DFT results

Compound  Method  Remark  Hopping diffusion barrier in the easiest direction [eV]
a single Mo adatom on W(110) with Mn in a quarter of its top layer  GGA-PBEsol  not checked against measurements; the added element's arrangement is assumed  1.377
Cu monomer on Co(0001) with a quarter of the first-layer atoms replaced by Au  r2SCAN+rVV10  not checked against measurements; the added element's arrangement is assumed  0.282
single Mo adatom on one pseudomorphic layer of Ag grown on Pt(111)  r2SCAN+rVV10  not checked against measurements; the slab's magnetism may be an artefact; the added element's arrangement is assumed  0.037
Al adatom on Pd(111)  GGA-PBEsol  the same calculation in r2SCAN+rVV10 missed its lab check on barriers  0.175